First-principles data

According to MS0, trigonal FeMnCsO$_6$ (space group No. 163) (remark: not the ground state) has a calculated band-gap energy of 0.49 eV.
According to HSE06, trigonal Nb$_3$TiGe$_2$Sn$_2$ (space group No. 156) has a calculated band-gap energy of 0.00 eV.
According to revPBE0, trigonal Mg$_3$Pb$_3$SSe$_5$ (space group No. 156) (+4.5% shear strain between [0001] and [1-100]) has a calculated direct gap E$_g$,dir of 2.051 eV.
At the PBEsol level, orthorhombic CdAl$_2$Co$_4$Mn (space group No. 47) (on the lattice of MnCo4Al2In) shows a net magnetic moment μ of 0.52 μB per atom.